Computed values

compound; space group; system; functional; remark; result
cubic trichromium silicide (Cr3Si); #223; random distribution of chromium vacancies, 6.2 per 100 lattice sites, or 8% of the Cr sites, begun with parallel moments, atoms at rest, averaged over directions, two spin channels in parallel; PBEsol + Kubo-Greenwood; "spin mixing could raise it; from only one cell"; "electrical resistivity in the T → 0 limit 104 uOhm cm; residual electrical resistivity normalized by defect concentration 17 μΩ cm per % of sites"
amorphous-phase Ta45Al30N25; -; melt-quenched, atoms at rest; LDA + Kubo-Greenwood on PBEsol geometries; "the same calculation in r2SCAN missed its lab check on glasses; a learned potential made the glass"; resistivity at 0 K 216 uOhm cm
orthorhombic zirconium disilicide (ZrSi2); #63; atomic site-swapping disorder, long-range order parameter 0.49, where 1 is ordered and 0 random, atoms at rest, averaged over directions; LDA + Kubo-Greenwood on PBEsol geometries; "not checked against measurements; the lattice partly rebuilt itself on relaxing; a cell changed shape, which a film might not allow; not fully relaxed"; electrical resistivity in the T → 0 limit 170 uOhm cm
cubic zirconium nitride (ZrN); #225; randomly distributed substitutional Mo on Zr sites, 2.9 per 100 lattice sites, or 6% of the Zr sites, atoms at rest, averaged over directions; LDA + Kubo-Greenwood on PBEsol geometries; -; "electrical resistivity in the T → 0 limit 25.5 uOhm cm; residual electrical resistivity normalized by defect concentration 8.8 μΩ cm per % of sites"
orthorhombic nickel monosilicide (NiSi); #62; randomly distributed substitutional Co on Ni sites, 12.0 per 100 lattice sites, or 24% of the Ni sites, atoms at rest, averaged over directions; r2SCAN + Kubo-Greenwood on PBEsol geometries; over 15% unsure, as the sampled cells differ; "electrical resistivity in the T → 0 limit 29.9 uOhm cm; residual electrical resistivity normalized by defect concentration 2.5 μΩ cm per % of sites"
cubic iridium (Ir); #225; randomly distributed substitutional Ge on Ir sites, 12.0 per 100 lattice sites, atoms at rest, averaged over directions; PBEsol + Kubo-Greenwood; -; "electrical resistivity in the T → 0 limit 55.8 uOhm cm; residual electrical resistivity normalized by defect concentration 4.6 μΩ cm per % of sites"
cubic scandium trialuminide (Al3Sc); #221; randomly distributed substitutional Ga on Al sites, 5.8 per 100 lattice sites, or 8% of the Al sites, atoms at rest, averaged over directions; r2SCAN + Kubo-Greenwood on PBEsol geometries; the extrapolation to zero broadening is over 20% unsure; "electrical resistivity in the T → 0 limit 1.4 uOhm cm; residual electrical resistivity normalized by defect concentration 0.24 μΩ cm per % of sites"
amorphous-phase Mo60Si15C25; -; melt-quenched, atoms at rest; LDA + Kubo-Greenwood on PBEsol geometries; "the same calculation in r2SCAN missed its lab check on glasses; some light atoms bonded to each other; a learned potential made the glass"; resistivity at 0 K 155 uOhm cm
cubic cobalt disilicide (CoSi2); #225; randomly distributed substitutional In on Si sites, 2.9 per 100 lattice sites, or 4% of the Si sites, atoms at rest, averaged over directions; r2SCAN + Kubo-Greenwood on PBEsol geometries; -; "electrical resistivity in the T → 0 limit 10.6 uOhm cm; residual electrical resistivity normalized by defect concentration 3.7 μΩ cm per % of sites"
Al3Ti; I4/mmm; antisite disorder, D022 structure, long-range order parameter 0.75, where 1 is ordered and 0 random, begun with parallel moments, atoms at rest, averaged over directions, two spin channels in parallel; LDA + Kubo-Greenwood on PBEsol geometries; "not checked against measurements; spin mixing could raise it; relaxed without spin"; electrical resistivity in the T → 0 limit 162 uOhm cm
amorphous-phase Ti48Al12C40; -; melt-quenched, atoms at rest; LDA + Kubo-Greenwood on PBEsol geometries; "the same calculation in r2SCAN missed its lab check on glasses; some light atoms bonded to each other; a learned potential made the glass"; resistivity at 0 K 224 uOhm cm
cubic aluminum (Al); #225; randomly distributed substitutional Co on Al sites, 2.9 per 100 lattice sites, begun with parallel moments, atoms at rest, averaged over directions, two spin channels in parallel; r2SCAN + Kubo-Greenwood on PBEsol geometries; "spin mixing could raise it; this functional tends to overestimate metals' moments"; "electrical resistivity in the T → 0 limit 9.1 uOhm cm; residual electrical resistivity normalized by defect concentration 3.2 μΩ cm per % of sites"
amorphous Ru36Si54N10; -; melt-quenched, atoms at rest; LDA + Kubo-Greenwood on PBEsol geometries; "the same calculation in r2SCAN missed its lab check on glasses; the true value may be far higher, owing to localization; glasses richer in Si come out far too low; quenched so fast that a real film may be bonded otherwise; a learned potential made the glass"; resistivity at 0 K 663 uOhm cm
tetragonal copper dialuminide (CuAl2); #140; randomly distributed substitutional Hf on Al sites, 2.9 per 100 lattice sites, or 4% of the Al sites, atoms at rest, averaged over directions; PBEsol + Kubo-Greenwood; many defects may have changed form on relaxing; "electrical resistivity in the T → 0 limit 28.2 uOhm cm; residual electrical resistivity normalized by defect concentration 9.9 μΩ cm per % of sites"
cubic nickel monoaluminide (NiAl); #221; randomly distributed substitutional F on Ni sites, 11.8 per 100 lattice sites, or 24% of the Ni sites, atoms at rest, averaged over directions; PBEsol + Kubo-Greenwood; the lattice partly rebuilt itself on relaxing; "electrical resistivity in the T → 0 limit 112 uOhm cm; residual electrical resistivity normalized by defect concentration 9.5 μΩ cm per % of sites"
Rh; Fm-3m; randomly placed Cu atoms on Rh sites, 5.8 per 100 lattice sites, atoms at rest, averaged over directions; PBEsol + Kubo-Greenwood; -; "electrical resistivity in the T → 0 limit 14.3 uOhm cm; residual electrical resistivity normalized by defect concentration 2.5 μΩ cm per % of sites"
amorphous-phase Ru36W24C40; -; melt-quenched, atoms at rest; LDA + Kubo-Greenwood on PBEsol geometries; "the same calculation in r2SCAN missed its lab check on glasses; some light atoms bonded to each other; not fully relaxed; a learned potential made the glass"; resistivity at 0 K 180 uOhm cm
amorphous-phase Ta30Si45C25; -; melt-quenched, atoms at rest; LDA + Kubo-Greenwood on PBEsol geometries; "the same calculation in r2SCAN missed its lab check on glasses; glasses richer in Si come out far too low; some light atoms bonded to each other; not fully relaxed; a learned potential made the glass"; resistivity at 0 K 197 uOhm cm
cubic tungsten (W); #229; randomly distributed substitutional Pt on W sites, 3.0 per 100 lattice sites, atoms at rest, averaged over directions; LDA + Kubo-Greenwood on PBEsol geometries; -; "electrical resistivity in the T → 0 limit 21.5 uOhm cm; residual electrical resistivity normalized by defect concentration 7.2 μΩ cm per % of sites"
orthorhombic titanium disilicide (TiSi2); #70; randomly distributed substitutional Zr on Ti sites, 6.2 per 100 lattice sites, or 19% of the Ti sites, atoms at rest, averaged over directions; LDA + Kubo-Greenwood on PBEsol geometries; "the extrapolation to zero broadening is over 20% unsure; unreliable and perhaps mostly an artifact, as the method gives even the perfect crystal a sizable resistivity"; "electrical resistivity in the T → 0 limit 3.6 uOhm cm; residual electrical resistivity normalized by defect concentration 0.58 μΩ cm per % of sites"
amorphous-phase Ti30Si45C25; -; melt-quenched, atoms at rest; LDA + Kubo-Greenwood on PBEsol geometries; "the same calculation in r2SCAN missed its lab check on glasses; glasses richer in Si come out far too low; some light atoms bonded to each other; not fully relaxed; a learned potential made the glass"; resistivity at 0 K 188 uOhm cm
cubic Zr3Al; #221; randomly distributed substitutional Zr on Al sites, 5.8 per 100 lattice sites, or 23% of the Al sites, atoms at rest, averaged over directions; r2SCAN + Kubo-Greenwood on PBEsol geometries; -; "electrical resistivity in the T → 0 limit 81.2 uOhm cm; residual electrical resistivity normalized by defect concentration 14 μΩ cm per % of sites"
orthorhombic dinickel silicide (Ni2Si); #62; randomly distributed C interstitials, 6.2 per 100 lattice sites, atoms at rest, averaged over directions; r2SCAN + Kubo-Greenwood on PBEsol geometries; not checked against measurements; "electrical resistivity in the T → 0 limit 72.0 uOhm cm; residual electrical resistivity normalized by defect concentration 12 μΩ cm per % of sites"
amorphous-phase Cu2Al3; -; melt-quenched, atoms at rest; LDA + Kubo-Greenwood on PBEsol geometries; "the same calculation in r2SCAN missed its lab check on glasses; a learned potential made the glass"; resistivity at 0 K 52.9 uOhm cm
hexagonal ruthenium (Ru); #194; randomly distributed substitutional S on Ru sites, 6.2 per 100 lattice sites, atoms at rest, averaged over directions; PBEsol + Kubo-Greenwood; -; "electrical resistivity in the T → 0 limit 49.0 uOhm cm; residual electrical resistivity normalized by defect concentration 7.8 μΩ cm per % of sites"
amorphous Ta72C18N10; -; melt-quenched, atoms at rest; LDA + Kubo-Greenwood on PBEsol geometries; "the same calculation in r2SCAN missed its lab check on glasses; a learned potential made the glass"; resistivity at 0 K 177 uOhm cm
cubic molybdenum (Mo); #229; randomly distributed substitutional Cl on Mo sites, 6.0 per 100 lattice sites, atoms at rest, averaged over directions; PBEsol + Kubo-Greenwood; -; "electrical resistivity in the T → 0 limit 50.7 uOhm cm; residual electrical resistivity normalized by defect concentration 8.5 μΩ cm per % of sites"
amorphous-phase Nb3Al; -; melt-quenched, atoms at rest; LDA + Kubo-Greenwood on PBEsol geometries; "the same calculation in r2SCAN missed its lab check on glasses; not fully relaxed; a learned potential made the glass"; resistivity at 0 K 120 uOhm cm
orthorhombic titanium monosilicide (TiSi); #62; random distribution of silicon vacancies, 6.2 per 100 lattice sites, or 12% of the Si sites, begun with parallel moments, atoms at rest, averaged over directions, two spin channels in parallel; r2SCAN + Kubo-Greenwood on PBEsol geometries; "spin mixing could raise it; may be somewhat high, as the method gives the perfect crystal a resistivity too; the host has few or slow carriers, so it may be off severalfold; this functional tends to overestimate metals' moments; relaxed without spin"; "electrical resistivity in the T → 0 limit 158 uOhm cm; residual electrical resistivity normalized by defect concentration 25 μΩ cm per % of sites"
amorphous Ti45N30O25; -; melt-quenched, atoms at rest; LDA + Kubo-Greenwood on PBEsol geometries; "the same calculation in r2SCAN missed its lab check on glasses; the true value may be far higher, owing to localization; a learned potential made the glass"; resistivity at 0 K 320 uOhm cm